Computed values

Calculations on the complex formed by a C self-interstitial and a C self-interstitial (C_i–C_i) in cubic diamond (carbon) (charge -1, C1 symmetry, local vibrational mode: the highest of 9 found about its light atoms, mainly a stretch of C-C) with PBEsol at r²SCAN's lattice yield a harmonic frequency of 1950 cm⁻¹.
With r²SCAN+rVV10, we obtain for the band of the rock of CH2 bonded to two Mo and N (mixed with the twist of CH2 bonded to two Mo and N; one mode per cell) at the reacting site after the step NMe2* → MeN=CH2* + H* (earlier: NMe2 is adsorbed alone) on Mo(110) (clean) (cell area 1.1 nm²) (remark: such values missed their lab check in r2SCAN+rVV10; the product may have lower forms) a harmonic vibrational frequency of 594 cm⁻¹ and a harmonic wavenumber after deuteration (H → D) of 427 cm⁻¹.
Calculations on the band of the C-H stretch of CH3 bonded to Si (the lower in wavenumber of 2 such; one mode per cell) at the reacting site after the step SiMe3* → SiMe2* + Me* (earlier: SiMe3(NMe2) dissociates at its bond to NMe2) on Ru(0001) (clean) (cell area 1.0 nm²) with rev-vdW-DF2 (remark: such values missed their lab check in r2SCAN+rVV10; the product may have lower forms) yield a harmonic vibrational frequency of 2664 cm⁻¹.
With rev-vdW-DF2, we obtain for the band of the bend of OH bonded to Si (the lower in wavenumber of 2 such; one mode per cell) at the reacting site before the step O-Ru(C5H5)* + H2O + H2O → O-Ru(OH)* + CpH + H2O (earlier: RuCp2 binds at O-H and loses Cp as CpH) on hydroxylated α-cristobalite SiO2(101) (single silanols, 4.9 OH/nm²) (cell area 1.6 nm²) (remark: such values missed their lab check in r2SCAN+rVV10) a harmonic vibrational frequency of 984 cm⁻¹.
Calculations on the band of the umbrella of CH3 bonded to C (one mode per cell) at the reacting site before the step Et* + H* → C2H6 (earlier: C2H6 dissociates at a bond to H) on bare Ir(111) (1.0 nm² cell) with DFT (PBEsol) (remark: such values missed their lab check in r2SCAN+rVV10) yield a harmonic vibrational frequency of 1306 cm⁻¹.
With DFT (PBEsol), we obtain for the band of the rock of CH3 bonded to Al (mixed with the bend of OH bonded to two Al; the lower in wavenumber of 2 such; one mode per cell) at the reacting site after the step O-SiMe3* + AlMe3 → O-AlMe2* + SiMe4 (earlier: SiMe3(NMe2) binds at O-H and loses NMe2 as HNMe2) on hydroxylated α-Al2O3(0001), with 15.3 bridging OH per nm² (1.4 nm² cell) (remark: such values missed their lab check in r2SCAN+rVV10; the product may have lower forms; less sure, as it couples to atoms that were held) a harmonic vibrational frequency of 619 cm⁻¹.
With DFT (PBEsol), we obtain for the band of the rock of CH3 bonded to C (mixed with the C-C stretch of CH3 bonded to C; the 3rd highest in wavenumber of 3 such; 2 modes per cell) at the reacting site before the step O-SiH2(NHtBu)* + H2O → O-SiH2(OH)* + tBuNH2 (earlier: SiH2(NHtBu)2 binds at O-H and loses NHtBu as tBuNH2) on amorphous InGaZnO4 with 6.9 OH per nm² (1.2 nm² cell) (remark: such values missed their lab check in r2SCAN+rVV10; one small patch, and a learned potential made the glass) a harmonic vibrational frequency (intensity-weighted average) of 906 cm⁻¹.
With r2SCAN meta-GGA, we obtain for the complex formed by In-site Be and a P monovacancy (BeIn–VP) in zinc-blende indium monophosphide in F-43m (charge +2, C3v symmetry, local vibrational mode: the 2nd highest of 4 found about its light atoms) (remark: the defect has a further local mode, which wasn't calculated; further local modes may be missing; less sure, as it changed much with one k-point; may lie within the host's longitudinal optical band) a harmonic frequency of 350 cm⁻¹.